DFT results

Task: estimate the AM05 result for B2 MnZn in Pm-3m.
Answer: mean density of states in a window of roughly ±0.2 eV centred on E_F 0.764 states/eV per atom, average v_F 3.164 10⁵ m/s, degree of spin polarisation around E_F -24.00 % and maximum site-projected spin moment 3.119 Bohr magnetons
In experiments on Mn0.50Zn0.50 (alloy, β1, CsCl type, Pm-3m), the ordered moment is 3.4 μB (for Mn, canted, total Mn moment, neutron diffraction).

Q: What does LDA (VWN) give for AuGaLa4 in P4/mmm?
A: The mean density of states in a window of roughly ±0.2 eV centred on E_F is 1.209 states/eV per atom.